crystal & space group & functional & result \\
\hline
MgAg2Au3 & No. 65 & r²SCAN & unscreened plasma energy of free electrons 7.52 eV; least unscreened plasma energy over polarisations 7.39 eV; plasmonic quality −ε1/ε2 at 633 nm 2.2; sunlight absorbed by an opaque piece 17 %; daylight through a 10 nm film 40 %; width of hyperbolic range 0.00 eV \\
La4CoBi & No. 12 & r²SCAN & unscreened plasma energy of free electrons 2.21 eV; least unscreened plasma energy over polarisations 1.54 eV; lowest plasmon 10.79 eV; plasmonic quality −ε1/ε2 at 633 nm 0.05; sunlight absorbed by an opaque piece 44 %; daylight through a 10 nm film 27 % \\
Y6SnAs2S3 & C2/m & r²SCAN & unscreened plasma energy of free electrons 3.89 eV; least unscreened plasma energy over polarisations 3.82 eV; lowest plasmon 16.50 eV; sunlight absorbed by an opaque piece 61 %; daylight through a 10 nm film 52 %; width of hyperbolic range 0.00 eV \\
YNiP & No. 194 & r²SCAN & unscreened plasma energy of free electrons 3.92 eV; least unscreened plasma energy over polarisations 2.90 eV; lowest plasmon 16.99 eV; sunlight absorbed by an opaque piece 53 %; daylight through a 10 nm film 43 %; width of hyperbolic range 0.00 eV \\
ZrNiB4 & No. 65 & r²SCAN & unscreened plasma energy of free electrons 3.51 eV; least unscreened plasma energy over polarisations 2.80 eV; lowest plasmon 21.84 eV; sunlight absorbed by an opaque piece 48 %; daylight through a 10 nm film 29 %; width of hyperbolic range 0.00 eV \\
Sr2PdPt2 & No. 15 & r²SCAN & unscreened plasma energy of free electrons 2.80 eV; least unscreened plasma energy over polarisations 2.29 eV; lowest plasmon 7.50 eV; sunlight absorbed by an opaque piece 51 %; daylight through a 10 nm film 33 %; width of hyperbolic range 0.00 eV \\
Ba3Mg7Zn2 & R-3m & r²SCAN & unscreened plasma energy of free electrons 3.09 eV; least unscreened plasma energy over polarisations 3.00 eV; lowest plasmon 9.23 eV; plasmonic quality −ε1/ε2 at 633 nm 0.70; sunlight absorbed by an opaque piece 32 %; daylight through a 10 nm film 32 % \\
YIr3Si2 & No. 191 & r²SCAN & unscreened plasma energy of free electrons 5.53 eV; least unscreened plasma energy over polarisations 3.44 eV; lowest plasmon 19.29 eV; sunlight absorbed by an opaque piece 40 %; daylight through a 10 nm film 24 %; width of hyperbolic range 0.05 eV \\